DFT results

## anti-K2NiF4-type As2Ca4O (101)
r2SCAN+rVV10 results
surface energy: 0.95 J m-2

## NbVMn4 (F-43m), (210) surface
r²SCAN results
surface energy: 2.13 J m-2